DFT results

formula, symmetry, theory, distance to the next valence band [eV]
Rb8Br5Cl3, #166, r2SCAN+rVV10, 0.00